{"compound": "first intermediate in the aqueous oxidation of the Si-Si bond of SiF3-SiH2SiH3 (a cluster model of silicon) by HO2⁻", "system": "3 further explicit waters, etchant at 1 mol/L, multistep oxidation; at this point: adduct", "method": "B3LYP-D4/C-PCM", "length of the Si–Si bond to the leaving group [Å]": 2.346, "Si–O bond distance (new bond) [Å]": 1.672, "angle subtended at the central atom by the added group and the leaving group [degrees]": 124}
{"compound": "an intermediate of the gas-phase reaction CoCp(CO) + Si(OH)3(Si(OH)3) → Co(Si(OH)3)2Cp(CO)", "system": "triplet, with both the old and the new bonds; second reactant: a molecular model of an oxygen vacancy, which is an Si-Si bond; surface modeled: silica", "method": "ωB97X-D3(BJ)", "scissile Si–Si bond distance [Å]": 2.53, "Mayer bond order of the silicon–silicon bond that breaks during the reaction": 0.50, "Co–Si bond length (shorter bond formed by the reaction) [Å]": 2.36, "Mayer BO of the shorter Co-Si bond created by the reaction": 0.59, "Co–Si bond length (longer bond formed by the reaction) [Å]": 2.37, "Mayer bond order of the longer Co-Si bond formed in the reaction": 0.46}
{"compound": "first transition state in the aqueous oxidation of the Si-Si bond of SiH2F-SiH3 (a cluster model of silicon) by H2O2 with NH3", "system": "3 further explicit waters, etchant at 1 mol/L, its parts already together, multistep oxidation; at this point: Si-O forms and 2 H transfers", "method": "B3LYP-D4/C-PCM", "length of the Si–Si bond to the leaving group [Å]": 2.357, "magnitude of the imaginary wavenumber [cm⁻¹]": 988, "forming Si–O bond distance [Å]": 2.118, "∠(incoming group···central atom–leaving group) [degrees]": 85}
{"compound": "the first transition state in the aqueous oxidation of the Si-Si bond of Si(SiH3)F2-SiH3 (a cluster model of silicon) by H2O2", "system": "6 further explicit waters, etchant at 1 mol/L, multistep oxidation; at this point: Si-O forms and H transfer", "method": "B3LYP-D4/C-PCM", "length of the Si–Si bond to the leaving group [Å]": 2.360, "magnitude of the imaginary wavenumber [cm⁻¹]": 307, "forming Si–O bond distance [Å]": 1.983, "∠(incoming group···central atom–leaving group) [degrees]": 86}
{"compound": "first transition state in the aqueous cleavage of the Si-Si bond of Si(OH)3-Si(GeH3)3 (a cluster model of SiGe) by water", "system": "3 further explicit waters, in pure water, direct path with no adduct; at this point: Si-O forms, Si-Si breaks and H transfer", "method": "B3LYP-D4/C-PCM", "length of the Si–Si bond to the leaving group [Å]": 2.890, "magnitude of the imaginary wavenumber [cm⁻¹]": 360, "forming Si–O bond distance [Å]": 1.754, "∠(incoming group···central atom–leaving group) [degrees]": 179}
{"compound": "transition state no. 3 in the aqueous OH⁻ reaction that cleaves the homonuclear Si-Si bond of Si(OH)3-Si(SiH3)3, a silicon cluster model", "system": "3 further explicit waters, etchant at 1 mol/L, associative path; at this point: H transfer", "method": "B3LYP-D4/C-PCM", "length of the Si–Si bond to the leaving group [Å]": 4.039, "magnitude of the imaginary wavenumber [cm⁻¹]": 1604}
{"compound": "third transition state in the aqueous oxidation of the Si-Si bond of SiH2(NH2)-SiH3 (a cluster model of silicon-rich nitride) by HO2⁻", "system": "3 further explicit waters, etchant at 1 mol/L, multistep oxidation; at this point: Si-O forms, Si-Si breaks and O-O breaks", "method": "B3LYP-D4/C-PCM", "length of the Si–Si bond to the leaving group [Å]": 2.457, "magnitude of the imaginary wavenumber [cm⁻¹]": 510}
{"compound": "intermediate in the aqueous oxidation of the Si-Si bond of SiH(SiH3)2-SiH3 (a cluster model of silicon) by HO2⁻", "system": "4 further explicit waters, etchant at 1 mol/L, multistep oxidation; at this point: with the bond whole", "method": "B3LYP-D4/C-PCM", "length of the Si–Si bond to the leaving group [Å]": 2.359}